{"compound": "Heusler ScCu2Ga", "space_group": "Fm-3m", "method": "r²SCAN+SOC", "D(E) averaged from about 0.2 eV below to about 0.2 eV above EF [states/eV per atom]": 0.315, "mean Fermi velocity ⟨vF⟩ [10⁵ m/s]": 6.463}
{"compound": "Rh2ZnIn", "space_group": "P4/mmm", "system": "biaxial ε∥ = -1%, (110) plane", "method": "GGA-PBEsol", "D(E) averaged from about 0.2 eV below to about 0.2 eV above EF [states/eV per atom]": 0.318, "mean Fermi velocity ⟨vF⟩ [10⁵ m/s]": 6.138, "E(ε) − E(0) [meV per atom]": 3.259, "average in-plane stress (tensile positive) [GPa]": -3.644}
{"compound": "Sc2ZnAl3", "space_group": "R-3m", "method": "r²SCAN-L", "D(E) averaged from about 0.2 eV below to about 0.2 eV above EF [states/eV per atom]": 0.696}
{"compound": "BaNiCuSi", "space_group": "P-6m2", "method": "GGA-PBEsol", "D(E) averaged from about 0.2 eV below to about 0.2 eV above EF [states/eV per atom]": 0.567, "GH [GPa]": 29.19, "E_Hill [GPa]": 77.28, "stiffness matrix element C11 [GPa]": 160.2, "stiffness matrix element C12 [GPa]": 60.36, "stiffness matrix element C13 [GPa]": 30.80}
{"compound": "Pt6GaGe", "space_group": "I-42m", "method": "rev-vdW-DF2", "D(E) averaged from about 0.2 eV below to about 0.2 eV above EF [states/eV per atom]": 0.542}
{"compound": "CoAgTe4", "space_group": "P2/m", "system": "at 1 GPa", "method": "DFT-LDA", "D(E) averaged from about 0.2 eV below to about 0.2 eV above EF [states/eV per atom]": 0.557}
{"compound": "Ru2Ni", "space_group": "I4/mmm", "method": "r²SCAN+rVV10", "D(E) averaged from about 0.2 eV below to about 0.2 eV above EF [states/eV per atom]": 1.172, "mean Fermi velocity ⟨vF⟩ [10⁵ m/s]": 3.874, "direction-averaged Drude plasma frequency [eV]": 6.760, "free-carrier plasma energy in the ab plane [eV]": 7.391, "c-axis Drude plasma frequency [eV]": 5.276, "(ρλ)_avg over directions [10⁻¹⁶ Ω m²]": 4.931}
{"compound": "Hf2ZrGa3", "space_group": "Cmmm", "system": "(001) biaxial strain, ε∥ = +2.25%, ε⊥ = 0", "method": "GGA-PBEsol", "D(E) averaged from about 0.2 eV below to about 0.2 eV above EF [states/eV per atom]": 0.701, "E(ε) − E(0) [meV per atom]": 14.66, "average in-plane stress (tensile positive) [GPa]": 5.557}
{"compound": "LiMn3S4F2", "space_group": "P-3m1", "system": "uniaxial [11-20] strain of +2%", "method": "LDA+U", "D(E) averaged from about 0.2 eV below to about 0.2 eV above EF [states/eV per atom]": 0.216, "spin polarization P close to the Fermi level [%]": 99.07, "highest spin moment of any atom [μB]": 4.445}
{"compound": "VN2S6", "space_group": "R3", "system": "(0001) biaxial strain, ε∥ = +2.25%, ε⊥ = 0", "method": "r²SCAN+rVV10", "D(E) averaged from about 0.2 eV below to about 0.2 eV above EF [states/eV per atom]": 0.369}
{"compound": "Ca4Cu3AuGa2", "space_group": "Cm", "system": "biaxial ε∥ = -1%, (001) plane", "method": "r²SCAN+SOC", "D(E) averaged from about 0.2 eV below to about 0.2 eV above EF [states/eV per atom]": 0.451, "E(ε) − E(0) [meV per atom]": 1.603, "average in-plane stress (tensile positive) [GPa]": -1.275}
{"compound": "PtNiCuAl3", "space_group": "P3m1", "method": "r²SCAN", "D(E) averaged from about 0.2 eV below to about 0.2 eV above EF [states/eV per atom]": 0.238, "direction-averaged Drude plasma frequency [eV]": 6.077, "free-carrier plasma energy in the ab plane [eV]": 6.492, "c-axis Drude plasma frequency [eV]": 5.150, "(ρλ)_avg over directions [10⁻¹⁶ Ω m²]": 12.24, "in-plane ρλ product [10⁻¹⁶ Ω m²]": 10.81}
{"compound": "La3CaAu", "space_group": "Pm-3m", "method": "HSE", "D(E) averaged from about 0.2 eV below to about 0.2 eV above EF [states/eV per atom]": 2.249}
{"compound": "Ti2SiC", "space_group": "P4/mmm", "system": "uniaxial [100] strain of -1%", "method": "GGA-PBEsol", "D(E) averaged from about 0.2 eV below to about 0.2 eV above EF [states/eV per atom]": 0.214, "mean Fermi velocity ⟨vF⟩ [10⁵ m/s]": 3.348, "E(ε) − E(0) [meV per atom]": 0.860, "uniaxial stress (+ tensile, − compressive) [GPa]": -2.120}
{"compound": "MnFe2Pt", "space_group": "I4/mmm", "system": "at the lattice parameters of MnFe2Ni", "method": "GGA-PBEsol", "remark": "doubtful", "D(E) averaged from about 0.2 eV below to about 0.2 eV above EF [states/eV per atom]": 1.271, "mean Fermi velocity ⟨vF⟩ [10⁵ m/s]": 2.661, "spin polarization P close to the Fermi level [%]": -3.12, "highest spin moment of any atom [μB]": 1.965}
{"compound": "Heusler LuPd2Sn", "system": "strained +1.5% in shear between [001] and [110]", "method": "WC", "D(E) averaged from about 0.2 eV below to about 0.2 eV above EF [states/eV per atom]": 0.442, "mean Fermi velocity ⟨vF⟩ [10⁵ m/s]": 5.725}
{"compound": "TaNi", "space_group": "P4/nmm", "method": "HSE", "D(E) averaged from about 0.2 eV below to about 0.2 eV above EF [states/eV per atom]": 0.406, "mean Fermi velocity ⟨vF⟩ [10⁵ m/s]": 5.300, "GH [GPa]": 97.03, "E_Hill [GPa]": 255.1, "stiffness matrix element C11 [GPa]": 319.6, "stiffness matrix element C12 [GPa]": 192.1}
{"compound": "BaAgZn2", "space_group": "R-3m", "method": "DFT-LDA", "D(E) averaged from about 0.2 eV below to about 0.2 eV above EF [states/eV per atom]": 0.664, "mean Fermi velocity ⟨vF⟩ [10⁵ m/s]": 5.226}
{"compound": "ZrVNbN3", "space_group": "P3m1", "system": "at the lattice parameters of ZrTiNbN3", "method": "optB88-vdW", "D(E) averaged from about 0.2 eV below to about 0.2 eV above EF [states/eV per atom]": 0.644}
{"compound": "LaCuNiP2", "space_group": "I-4m2", "method": "GGA-PBEsol", "D(E) averaged from about 0.2 eV below to about 0.2 eV above EF [states/eV per atom]": 0.472, "GH [GPa]": 46.27, "E_Hill [GPa]": 121.9, "stiffness matrix element C11 [GPa]": 237.8, "stiffness matrix element C12 [GPa]": 59.57, "stiffness matrix element C13 [GPa]": 91.65}
{"compound": "Zr2GaSb3", "space_group": "P-4m2", "method": "SCAN", "D(E) averaged from about 0.2 eV below to about 0.2 eV above EF [states/eV per atom]": 0.346}
{"compound": "Ta3In", "space_group": "P4/mmm", "system": "(100) biaxial strain, ε∥ = +2.4%, ε⊥ = 0", "method": "r²SCAN", "D(E) averaged from about 0.2 eV below to about 0.2 eV above EF [states/eV per atom]": 0.549, "mean Fermi velocity ⟨vF⟩ [10⁵ m/s]": 3.848, "E(ε) − E(0) [meV per atom]": 22.80, "average in-plane stress (tensile positive) [GPa]": 7.706}
{"compound": "Si2CGe", "space_group": "P3m1", "system": "biaxial ε∥ = +2.4%, (0001) plane", "method": "AM05", "D(E) averaged from about 0.2 eV below to about 0.2 eV above EF [states/eV per atom]": 0.236, "mean Fermi velocity ⟨vF⟩ [10⁵ m/s]": 4.672, "direction-averaged Drude plasma frequency [eV]": 3.215, "free-carrier plasma energy in the ab plane [eV]": 3.707, "c-axis Drude plasma frequency [eV]": 1.878, "(ρλ)_avg over directions [10⁻¹⁶ Ω m²]": 25.23}
{"compound": "TaTi4Al5", "space_group": "P4/mmm", "method": "DFT-LDA", "D(E) averaged from about 0.2 eV below to about 0.2 eV above EF [states/eV per atom]": 0.818}